Computed values

Formula	Space group	Case	Functional	Remark	Result
luzonite Ga3AlAs4	P-43m	Na on Al's site, an ordered alloy, with the pure elements as reservoirs	rev-vdW-DF2 with HSE06 band edges	not checked against measurements	formation energy with Fermi level in mid gap 2.43 eV; most stable charge with Fermi level in mid gap -2 e
an extra Co atom in amorphous Ta2O5	-	charge 0, mean over cells	HSE06 on r2SCAN geometries	not checked against measurements; a learned potential made the glass; charge or spin leaves the guest in some cells; an electronic state is unsure	barrier to migrate 10 Å from its lowest site 0.93 eV
hexagonal lanthanum(III) oxide	-	F(O)–Hf(La) pair, charge -1, spin 1/2, on the O site with 6 La at a mean 2.73 Å, about C1 symmetry, nucleus: La with 7 O at 2.32 to 2.73 Å, 3.85 Å from the atom with the most spin	DFT-HSE06	the cell is far too small for this state; the isotropic part lacks core polarization	isotropic ¹³⁹La hyperfine coupling a 24.9 MHz; axial ¹³⁹La hyperfine coupling b (A∥ = a + 2b) -0.41 MHz
(110) face of bare tantalum	-	ordered monolayer of the thiol C12H10S (R-SH → RS* + ½ H2, R = biphenyl-4-yl), 2-molecule cell, 3.72 molecules/nm²	optB88-vdW on rev-vdW-DF2 geometries	this kind of calculation missed its lab check; such changes were mostly too negative; noisy by about 0.05 eV; a packing with broken molecules is lower, so the layer may not last	change in work function on coating -1.66 eV
(01-12) CrF3 at the fivefold site	-	reaction Cr(CH3)2* + F* + CH4(g) → Cr(CH3)3* + HF(g) at a top Cr atom (originally bonded to 5 F), 1.27 nm² supercell	RPBE//r2SCAN+rVV10	not checked against measurements; a state may be metastable; includes a rearrangement of the surface; its electronic state is in doubt	reaction energy of the ligand's uptake 2.86 eV
reaction MoO2(acac)2* → MoO2(CH3C(O)CHC(CH2)O)(acac)* + H* on Mo(321) precovered with 5.4 CH3 per nm²	-	1.67 nm² cell, acac: acetylacetonate	RPBE//rev-vdW-DF2	the layer rearranges into a higher form than its reference, and a lower one may exist; a stray imaginary mode, so a lower structure may lie near; the search may have missed a lower arrangement of the layer	activation barrier from the adsorbed reactant 0.70 eV
gaseous Hf(OMe)4(AsH3)	-	name: (arsine)tetramethoxohafnium	binary-encounter-Bethe (BEB) theory on G0W0 levels//ωB97X-D3(BJ)	not checked against measurements	total electron-impact ionization cross section at 10 eV 0.101 Å²; total electron-impact ionization cross section at 12 eV 1.46 Å²; total electron-impact ionization cross section at 15 eV 4.30 Å²; total electron-impact ionization cross section at 20 eV 11.0 Å²; total electron-impact ionization cross section at 30 eV 20.3 Å²; total electron-impact ionization cross section at 50 eV 28.0 Å²
SiH2I adsorbed on Si-terminated CoSi2(111) precovered with 3.4 (EtCp) per nm²	-	1.49 nm² cell	optB88-vdW//rev-vdW-DF2	the same calculation in rev-vdW-DF2 missed its lab check on clean surfaces; the layer rearranges into a higher form than its reference, and a lower one may exist; the layer has a lower arrangement that the search missed	formation energy (against SiH4(g), HI(g) and H2(g)) -1.54 eV